Calculated properties

amorphous indium tungsten oxide (In:W = 5:1 in atomic ratio) with interstitial hydrogen, 165-atom sample no. 3, Fermi level at the conduction band minimum, against ½H2 / DD-PBE0 (remark: a learned potential made the glass; not checked against measurements) / formation energy of the energetically most favourable site, charge +1 -0.39 eV / formation energy E_f at the most favorable site for charge -1, with the -1 state restricted to the hydride 0.03 eV / energy of formation at the most favourable site as a hydroxyl group with two neighbouring trapped electrons (charge -1) -0.95 eV